Calculated properties

r²SCAN gives Bi2Fe2Al2O9 in #55 a largest atomic moment of 3.87 μB, a magnetisation of 0.00 T and a lead of parallel spins over the best other order of -35 meV per magnetic atom.